Simulation summary

PET-OMAD-S (machine-learned potential) run on AgTlO2 in R-3m, (11-20) surface, 3.4 Å film finished: surface energy = 0.49 J/m2
r2SCAN run on orthorhombic Sc3Au3ZnSn2 in Amm2, No. 38 (remark: doubtful: the cell and its end members may not have kept one structure) finished: energy of mixing from ScAuSn and ScAuZn in the P-62m structure = -37.31 meV/atom
PBEsol run on triclinic BaCu8P4(100) slab in P-1, No. 2, 10.1 Å film finished: work function = 4.63 eV
HSE12 run on hexagonal VSn2(0001) slab in P6222, No. 180, 7.3 Å film finished: magnetic moment = 0.98 μB/atom
MS1 run on orthorhombic Hf6FeCo2N6 in Fmmm, No. 69 finished: magnetic moment = 0.09 μB/atom
r2SCAN run on C49 zirconium disilicide(100) slab, 7.3 Å film finished: calculated band gap = 0.00 eV [experimental value: bulk ZrSi2 (Cmcm): band gap = 0 eV (metallic, no gap)]
AM05 run on Zr3Pt4Si4 in C2/m finished: density of states within about 0.4 eV of the Fermi level = 0.348 states/eV per atom
HSE06 run on orthorhombic InGaAsSb in Pmn21, No. 31, Ge at the Ga position (Ge_Ga), 1 in 8 finished: calculated gap between filled and empty levels = 0.000 eV
HSE06 run on hexagonal La6InSn2(10-10) slab in P-62m, No. 189, 15.0 Å film finished: calculated band gap = 0.00 eV
HSE06 run on orthorhombic LaNiGe2(001) slab in Pnma, No. 62, 10.5 Å film finished: work function = 3.81 eV
PET-OMAD-S (machine-learned potential) run on tetragonal CuHg2BS4 in I-4, No. 82 finished: shear modulus (Hill average) = 26.02 GPa, Young's modulus (Hill average) = 70.48 GPa, elastic constant C11 = 107.4 GPa, elastic constant C12 = 72.12 GPa, elastic constant C13 = 70.42 GPa, elastic constant C33 = 90.03 GPa
HSE06+D3(BJ) run on HfZrVS6 in R3, sheet, 1 layer finished: magnetic moment = 0.11 μB/atom